Computed values

r2SCAN on r2SCAN+rVV10 geometries run on a free-standing (112) film of 8 cation layers cut from tetragonal (P42/nmc) ZrO2, indexed on a 3.6 × 3.6 × 5.2 Å cell, at +1.5% biaxial strain, bare (remark: not checked against measurements; it may have no barrier to the lower form; only metastable) finished: surface energy (mean of both faces, relative to the equally strained crystal) = 1.7 J/m2, energy relative to the bulk monoclinic (P21/c) phase without strain = 590.4 meV per cation, magnitude of the difference between its faces' vacuum levels = 0.00 eV
LDA on r2SCAN+rVV10 geometries run on isolated slab with 8 metal-atom layers built from bulk P42/nmc HfO₂ in the (100) orientation, indexed in a 3.6 × 3.6 × 5.2 Å basis, double-sided NH₃ adsorption, 3 per side per 37 Å² cell (remark: not checked against measurements; some molecules are loosely bound and turn easily; sensitive to the arrangement of H) finished: magnitude of the difference between its faces' vacuum levels = 0.05 eV
PBE0-D3(BJ)//ωB97X-D3(BJ) run on the gas-phase dissociation MoCp2(OH) → MoCp2 + OH (remark: not checked against measurements) finished: bond dissociation energy at 0 K = 3.02 eV
HSE06 run on α-quartz SiO2 (P3221), As on Si's site next to interstitial F, charge +1, spin 1/2, about C1 symmetry, nucleus: As with 4 O at 1.68 to 1.69 Å, part of the defect, 2.35 Å from the atom with the most spin finished: quadrupole coupling eQVzz/h of ⁷⁵As = 34.1 MHz, field-gradient asymmetry η = 0.65, net spin on the atom (in its Voronoi cell) = -0.004 electrons, net s spin on the atom (in its PAW sphere) = -0.001 electrons, net p spin on the atom (in its PAW sphere) = -0.002 electrons, net d spin on the atom (in its PAW sphere) = -0.001 electrons